Calculated properties

rhombohedral GeBiSbSe4 (space group R3m); optB88-vdW; formation energy -0.06 eV/atom
rhombohedral lead iron manganese oxide (PbFe3Mn4O12) (space group R-3); PBE+U; formation energy -1.70 eV/atom